DFT results

When a surface Hf atom (bonded to 6 O, and to O of the adsorbate; 1.5 Å below the adsorbate-free surface's top heavy atom; one of 2 alike) beside the adsorbed product of the step O-H* + Hf(OtBu)4 → O-Hf(OtBu)3* + tBuOH on hydroxylated monoclinic HfO2(-111), with 2.3 terminal OH and 2.3 bridging OH per nm² (coverage 0.76 per nm²) is calculated with HSE06 ΔSCF on r2SCAN+rVV10 geometries (remark: its lab check passed, but had no case like this; its calibration, in a metal, may not carry over; the product may have lower forms; less sure for a transition metal in a compound), the E$_{B}$(Hf 4f7/2) (adsorbate-free surface E$_{vac}$ = 0, calibrated to one experimental line) is 21.55 eV.
When a Hf atom (bonded to 4 Br, and to 2 O of the surface) of intact adsorbed HfBr4 on amorphous SiO$_{2}$ with 4.1 Si-CH$_{3}$ groups/nm² (adsorbed at an areal density of 0.69/nm²) is calculated with r2SCAN ΔSCF on r2SCAN+rVV10 geometries (remark: its lab check passed, but had no case like this; one small patch, and a learned potential made the glass; its calibration, in a metal, may not carry over; less sure for a transition metal in a compound), the E$_{B}$(Hf 4f7/2) (adsorbate-free surface E$_{vac}$ = 0, calibrated to one experimental line) is 22.06 eV.